First-principles data

We ran r²SCAN on Li3VO4 in Pmn21 and found that its calculated density is 2.68 g/cm³, its formation energy with respect to competing phases is -155 meV per atom and its cohesive energy Ec is 5.14 eV per atom. We ran r²SCAN on HfBeSi in P6₃/mmc, no. 194 and found that its calculated density is 8.53 g/cm³, its formation energy with respect to competing phases is -89 meV per atom, its cohesive energy Ec is 5.65 eV per atom and its electronic DOS g(EF) is 0.12 per eV per atom.